HSE06 run on amorphous SiO2 on amorphous InGaZnO4, Ga atom (bonded to 4 O at 1.81 to 1.97 Å; 2.7 Å from the defect's centre; 3.0 Å into the amorphous InGaZnO4 from the interface) at an O vacancy with added Cl (charge +1; 2.5 Å into the amorphous InGaZnO4 from the interface) in a stack (remark: one small model of the interface; includes a wider rearrangement of the stack) finished: q_IAO(Ga) in the ground state = 1.03 e